{"formula": "Sc4RuCo", "sg": "I422", "xc": "HSE03", "remark": "without LO-TO splitting", "top zone-centre optical mode [1/cm]": 261}